DFT results

In2GaAlAs2P2 (space group P1), Zn_{In} (site 1 of 4), 1 out of 8; DFT-PBEsol; ΔE_sub: 0.30 eV
HfW2TiO8 (space group Cmmm), N_{O} (next to 1 Hf and 2 W), 1 out of 16; DFT (r2SCAN); ΔE_sub: 3.05 eV
CdZrN2 (space group R-3m), O_{N}, 1 out of 14; DFT-PBE (remark: doubtful: it includes the strain energy of another functional's geometry); ΔE_sub: -2.14 eV
rhombohedral Sb (space group R-3m), Pb substituting for Sb, 1 in 32; TPSS (remark: doubtful: it includes the strain energy of another functional's geometry); ΔE_sub: 0.14 eV